Calculated properties

MeOH adsorbed on bare 4H-SiC(11-20), coverage 0.93 per nm², reacted: split into CH3O (on Si) and H (on C), 1 O-H bond opened by RPBE-D3//r²SCAN+rVV10 (remark: the same calculation in r2SCAN+rVV10 missed its lab check; other products may be lower) -> ΔE_ads, reactive, from the gas phase (exothermic < 0) -3.08 eV
hydroxylated monoclinic HfO2 (-111) facet with 2.3 terminal OH and 2.3 μ-OH groups per nm², O atom (bonded to C, and to 2 Hf of the surface) of intact adsorbed Cr(CO)6, adsorbed at an areal density of 0.76/nm² by HSE06 ΔSCF on r²SCAN+rVV10 geometries (remark: its lab check passed, but had no case like this; a bond of the surface opens; less sure, as electrons probably drifted into a level that the hole pulls down) -> O 1s BE (vs. E_vac of the adsorbate-free surface, one-point calibration to experiment) 536.75 eV, O 1s CLS relative to the substrate component 1.56 eV
α-quartz SiO2, aluminum dopant on a silicon site complexed with interstitial sodium, charge +1, spin 1/2, about C1 symmetry, nucleus: O with 2 Si at 1.60 to 1.63 Å, 2.57 Å from the atom with the most spin by PBEsol on HSE06 geometries (remark: HSE06, which gave the structure, may spread the hole too far) -> isotropic part of the ¹⁷O hyperfine tensor -6.58 MHz, electron–nuclear dipolar coupling constant T for ¹⁷O (A∥ = A_iso + 2T) -13.4 MHz, nuclear quadrupole coupling constant of ¹⁷O -4.55 MHz, Voronoi atomic spin population ρ 0.082 electrons
In-Ga-Zn oxide (amorphous, 3:1:1 metal atomic ratio), O atom (of a hydroxyl; neighbours Zn at 1.98 Å (which has 4 O), In at 2.10 Å (5 O); H at 0.973 Å; 0.97 Å from the defect) at interstitial H (charge +1; as a hydroxyl; nearest metals Zn at 2.4 Å, In at 2.6 Å, In at 2.7 Å, In at 2.8 Å and In at 3.4 Å), 1 eV smearing, energy calibration from the experimental ZnO peak position by LAK with a full core hole on r²SCAN geometries (remark: not checked against measurements; a learned potential made the glass) -> maximum cross section σ_max of the sole O K-edge absorption peak 1.45 Mb
bare Ge(100)-p(2×2), buckled-dimer reconstruction, reaction H2O → OH* + H* (dissociative adsorption), A = 1.28 nm² per surface cell by HSE06-D3(BJ)//r²SCAN+rVV10 (remark: not checked against measurements) -> adsorption energy before reaction (negative if bound) -0.57 eV, ΔE_rxn from the separated reactants to the product -0.90 eV, energy change from the separated reactants to the product, at the best site located -1.12 eV
wurtzite GaN (space group P63mc), Al on Ga's site next to Li on Ga's site, charge -1, spin 1/2, about C1 symmetry, nucleus: Ga with 4 N at 1.93 to 1.96 Å, 1.94 Å from the atom with the most spin, the higher in isotropic coupling's size of 2 such by hybrid DFT (HSE06) -> C_Q(⁶⁹Ga) 15.6 MHz, η_Q 0.32, Voronoi atomic spin population ρ -0.006 electrons, l = 0 projected spin population in the atom's PAW sphere -0.005 electrons, net p-electron spin within the atom's projector augmented-wave sphere -0.011 electrons, d-orbital spin population in the atom's PAW sphere 0.008 electrons
amorphous ternary oxide containing indium and zinc in a mole ratio of 1 to 2, Zn atom (neighbours O at 1.93, 1.95 and 1.98 Å; H at 1.87 Å; nearest metal Zn at 2.91 Å; 1.87 Å from the defect) at interstitial H (charge -1; as H on metal; nearest metals Zn at 1.9 Å, In at 1.9 Å, Zn at 1.9 Å, Zn at 3.2 Å and Zn at 3.2 Å) by DFT (r2SCAN) (remark: not checked against measurements; a learned potential made the glass; usually not the lowest form at this charge; includes a lasting rearrangement of the glass; without the cell's charged background, about 0.2 eV higher per unit of positive charge; with the core hole its sign may differ) -> initial-state zinc 1s core-electron binding energy minus its mean value in the film without defects 0.41 eV, initial-state Zn 1s core-level binding energy shift relative to the same atom in the defect-free structure 0.28 eV
Ru(0001) surface with a 1/4 ML p(2×2) oxygen adlayer in hcp hollow sites, surface O atom (bonded to 3 Ru, and to Hf of the adsorbate; 0.1 Å above the adsorbate-free surface's top heavy atom) beside intact adsorbed Hf(NEtMe)4, adsorbed at an areal density of 0.57/nm² by r²SCAN+rVV10 -> shortest O–Ru bond length 1.99 angstrom, longest O–Ru bond length 2.10 angstrom, oxygen–hafnium bond distance to the adsorbate 2.10 angstrom
AlN(000-1) covered with H, reaction AlCH3(g) + H* → AlH(CH3)* (insertion in a surface bond) at a surface N atom, H atop 3 of 4 outermost atoms, 1.00 nm² lateral cell by r²SCAN+rVV10 (remark: not checked against measurements) -> reaction barrier with respect to the adsorbed initial state 0.82 eV, transition state energy E_TS referenced to the non-interacting reactants -0.87 eV, ΔE‡_rev 2.18 eV
HfSiO4 (space group No. 141), aluminum dopant on a silicon site complexed with a phosphorus dopant on a silicon site, charge 0, atom: O with 1 P at 1.55 Å and 2 Hf at 2.20 to 2.36 Å, 1.5 Å from the defect by HSE06 ΔSCF on r²SCAN geometries (remark: such values missed their lab check) -> O 1s core-level shift relative to the perfect crystal 1.15 eV
Al(CH3)2 adsorbed on the mixed aluminum/rhodium-terminated (110) face of RhAl already carrying 9.9 aluminum adatoms per square nanometer, in-plane cell area 1.01 nm² by rev-vdW-DF2 (remark: this method missed its lab check on clean surfaces) -> formation energy referenced to solid Al and gas-phase CH4 and H2 0.25 eV, E_ads − E_ads(clean surface), positive if weaker 0.38 eV
ordered Ga0.875Al0.125As (space group No. 216), interstitial nitrogen, ordered phase of the alloy by DD-RSH-CAM (remark: a lower state may be missing; this method missed its lab check on levels) -> E_ZPL (electron capture, initial charge 0) 0.58 eV, lattice relaxation energy for electron capture by the 0 charge state 0.42 eV, mean energy of the phonons coupled to electron capture by a center of charge 0 34 meV, lower-bound Huang-Rhys factor for capture of an electron by the defect with charge 0 12.3, classical electron capture barrier for charge state 0 0.01 eV
In-Ga-Zn oxide (amorphous, 1:3:2 metal atomic ratio), O atom (neighbours Ga at 1.86 Å (which has 4 O), Zn at 1.94 Å (4 O), In at 2.14 Å (5 O)), quenched, defect-free, sample ID 5, 1 eV broadening applied, energy calibrant: measured ZnO peak by LAK with a full core hole on r²SCAN geometries (remark: not checked against measurements; a learned potential made the glass) -> O K-edge absorption cross section at the 1st of 4 peaks 0.95 Mb, maximum cross-section σ_max of O K-edge absorption peak 2 of 4 0.81 Mb, σ_abs at the 3rd of 4 O K-edge peaks 0.39 Mb, O K-edge absorption cross section at the 4th of 4 peaks 0.37 Mb
Si(111), with one H on each top Si atom, etch step (*Si)3Si• + XeF2(g) → (*Si)3SiF + XeF(g) (the dangling bond taking F from XeF2), 1.15 nm² cell by r²SCAN+rVV10 (remark: not checked against measurements; other bonds change too) -> reaction energy from separated reactants to separated products -3.27 eV, E_des of the gaseous product 2.74 eV
rearranged form of bare β-Ga2O3(010), then modified (O replaced by 2 Cl: 2.9 per nm²), recoil ejection of Cl from the surface, one trajectory with 5.041 eV imparted along the outward normal to the topmost atom, Cl, held to the surface by 1 Cl-Ga bond, 1.37 nm² surface cell at 0 K by r²SCAN molecular dynamics -> restoring force on Cl at 10.12 fs 2.56 eV/Å, restoring force on Cl at 22.29 fs 2.53 eV/Å, restoring force on Cl at 37.25 fs 2.06 eV/Å, restoring force on Cl at 55.08 fs 1.18 eV/Å, restoring force on Cl at 82.08 fs 0.54 eV/Å, restoring force on Cl at 118.08 fs 0.19 eV/Å
monoclinic (P21/c) HfO2 with La on 6.25% of the cation sites and W on 3.12% of the cation sites, stress-free, one quasi-random Hf29La2WO64 cell by DFT (r2SCAN) (remark: not checked against measurements) -> ε_∞ (mean) 4.61
alpha-Al2O3 (space group No. 167), magnesium dopant on an aluminum site complexed with a silicon dopant on an aluminum site, charge 0, atom: Mg with 6 O at 1.93 to 2.11 Å, part of the defect by DFT (r2SCAN) -> QTAIM atomic charge of Mg in the ground state 1.66 e
gas-phase ligand exchange Cu(P(CH3)3)(acac) + AlCl3 → Cu(P(CH3)3)Cl + Al(acac)Cl2, acac: acetylacetonate by transition-state theory with Eckart tunneling on ωB97M-V//ωB97X-D3(BJ) (remark: not checked against measurements; in ωB97M-V at 300 °C it's limited by collisions, so only an upper bound; a lower saddle may exist; overstated, as the saddle lies below the reactants) -> high-pressure-limit log₁₀(reaction efficiency per collision) at 100 °C 0.0, high-pressure-limit log₁₀(reaction efficiency per collision) at 200 °C 0.0, high-pressure-limit log₁₀(reaction efficiency per collision) at 300 °C 0.0, high-pressure-limit log₁₀(reaction efficiency per collision) at 400 °C 0.0
bare C54-TiSi2(001), surface Ti atom (bonded to 7 Si, and to O and C of the adsorbate; level with the adsorbate-free surface's top heavy atom; one of 2 alike) beside intact adsorbed dicobalt hexacarbonyl tert-butylacetylene, coverage 0.64 per nm² by PBEsol ΔSCF on r²SCAN+rVV10 geometries (remark: its lab check passed, but had no case like this; the thin slab distorts; the surface is metastable, as it has a lower form; partly dissociated, with a bond stretched by over 18%; its calibration, in a metal, may not carry over) -> Ti 2p3/2 core-level binding energy (CLBE, Fermi-level reference, aligned to one measured peak) 453.97 eV
orthorhombic Hf0.5Zr0.5O2 between W(001) electrodes, Zr atom (bonded to 6 O at 2.07 to 2.53 Å and 1 H at 2.31 Å; bonded to the added H; 2.5 Å into the orthorhombic Hf0.5Zr0.5O2 from the electrode's outer plane that the polarization points away from) at interstitial H (1.5 Å into the orthorhombic Hf0.5Zr0.5O2 from the electrode's outer plane that the polarization points away from) in a stack by LAK ΔSCF on r²SCAN geometries (remark: atoms' shifts narrowly missed their lab check; one small model of the interface; a final state screened by an electron from the metal, up to 1 eV under the poorly screened one; the oxide's binding energies are probably too high) -> Zr 3d binding energy relative to gas-phase ZrF4 (solid referenced to the Fermi level, gas to the vacuum level) -9.69 eV
amorphous ternary oxide containing indium and gallium in a mole ratio of 1 to 2, O atom (bonded to 1 In and 2 Ga at 1.83 to 2.31 Å), defect-free, melt-quenched sample 6 by DFT (r2SCAN) (remark: such values missed their lab check; a learned potential made the glass) -> C_Q(¹⁷O) 4.80 MHz, asymmetry parameter η of the electric field gradient tensor 0.73
amorphous In-Ga oxide (In:Ga = 3:1), O atom (bonded to 3 In and 1 Ga at 1.96 to 2.44 Å), defect-free, quenched sample 7 by HSE06 on r²SCAN geometries (remark: such values missed their lab check; a learned potential made the glass) -> C_Q(¹⁷O) -3.30 MHz
unfunctionalized TiN(100), ordered monolayer of the phosphonic acid C12H24F3O3P (R-PO(OH)2 → RPO3H* + ½ H2, R = 12,12,12-trifluorododecyl), packing density 4.48 molecules/nm², 2 per supercell by optB88-vdW on rev-vdW-DF2 geometries (remark: not checked against measurements; noisy by about 0.05 eV) -> surface work function prior to functionalisation 3.18 eV
amorphous In-Ga-Zn oxide (In:Ga:Zn = 4:2:3), O atom (neighbours Ga at 1.82 Å (which has 4 O), Ga at 1.96 Å (5 O), In at 2.09 Å (5 O)), defect-free, quenched sample 5, 1 eV broadening, energy scale calibrated to ZnO's measured peak by LAK with a full core hole on r²SCAN geometries (remark: not checked against measurements; a learned potential made the glass) -> O K-edge absorption cross section at the 1st of 2 peaks 1.20 Mb, maximum cross-section σ_max of O K-edge absorption peak 2 of 2 0.71 Mb
amorphous ternary oxide containing gallium and zinc in a mole ratio of 1 to 1, O atom (neighbours Ga at 1.82 Å (which has 4 O), Zn at 2.01 Å (3 O), Zn at 2.07 Å (4 O), Ga at 2.10 Å (5 O); 2.61 Å from the defect) at an O vacancy with one H 2.2 Å away (charge -1; as H on metal; the missing O was bonded to 1 Ga and 3 Zn; the metals nearest to the vacant site are Zn at 1.5 Å, Zn at 1.9 Å, Zn at 2.1 Å, Ga at 2.3 Å and Ga at 3.4 Å) by LAK ΔSCF on r²SCAN geometries (remark: not checked against measurements; a learned potential made the glass; the structure isn't a minimum in HSE06; metals trap two of the electrons; without the cell's charged background, about 0.2 eV higher per unit of positive charge) -> O 1s XPS binding energy shift vs. the mean over O atoms in the defect-free film -0.62 eV
amorphous ternary oxide containing indium and gallium in a mole ratio of 2 to 1, O atom (bonded to 3 In and 1 Ga at 2.08 to 2.17 Å), defect-free, melt-quenched sample 6 by HSE06 on r²SCAN geometries (remark: such values missed their lab check; a learned potential made the glass) -> C_Q(¹⁷O) 0.82 MHz
transition state of the gas-phase ligand exchange Rh(acac)(cod) + Al(CH3)2Cl → Rh(cod)Cl + Al(acac)(CH3)2, singlet path, step 1 of 2; acac: acetylacetonate, cod: 1,5-cyclooctadiene by ωB97X-D3(BJ) -> imaginary frequency ν‡ (absolute value) 42 1/cm, additional inter-reactant Rh–C bond distance 2.47 angstrom, MBO of the extra Rh–C bond between the two reactants 0.25, additional inter-reactant Rh–H bond distance 1.99 angstrom, MBO of the extra Rh–H bond between the two reactants 0.14, sum of Hirshfeld atomic charges Σq over the fragment from reactant 1 0.30 e
3C-GaP, oxygen dopant on a phosphorus site complexed with a gallium-site vacancy, charge 0, spin 1, about C3v symmetry, nucleus: Ga with 4 P at 2.34 to 2.37 Å, 2.34 Å from the atom with the most spin, mean of 3 alike by DD-PBE0 on HSE06 geometries -> Voronoi atomic spin population ρ 0.007 electrons
In-Ga-Zn oxide (amorphous, 10:1:1 metal atomic ratio), 14 non-hydroxyl O atoms (those within 4 Å of the defect) at interstitial H (charge -1; as a hydroxyl; nearest metals In at 2.4 Å, In at 2.7 Å, In at 2.8 Å, Ga at 2.9 Å and In at 3.4 Å) by DFT (r2SCAN) (remark: not checked against measurements; a learned potential made the glass; the structure isn't a minimum in HSE06; it may ionize in a larger cell; metals trap two of the electrons, and in HSE06 such forms are almost never as stable as charge +1; includes a lasting rearrangement of the glass; without the cell's charged background, about 0.2 eV higher per unit of positive charge) -> average initial-state O 1s core-level binding energy shift relative to the same atoms in the defect-free structure -0.01 eV
first intermediate in the aqueous cleavage of the Si-P bond of SiF3-PH2 (a cluster model of phosphorus-doped silicon) by HF2⁻, 3 further explicit waters, etchant at 1 mol/L, associative path; at this point: adduct by B3LYP-D4/C-PCM -> interatomic distance r(Si-P) for the bond to the departing group 2.259 angstrom
cadmium-doped wurtzite ZnS (41.7% of cation sites), zero pressure, one Zn28Cd20S48 SQS, single-domain state by DFT (LDA) (remark: not checked against measurements) -> e33 0.32 C/m2, e31 -0.21 C/m2, e15 -0.15 C/m2, effective piezoelectric stress coefficient e31,f of a clamped film -0.34 C/m2
V_O+H near the a-Al2O3/SnO(001) interface, located in SnO, interface 1 at a distance of 2.7 Å by HSE06+D3(BJ) (remark: one site in one model; shallow levels aren't counted; the passivant doesn't stay bonded at the defect; includes a wider rearrangement of the stack; its depth differs with its charge) -> stable charge state q for E_F anywhere in the SnO band gap 3 e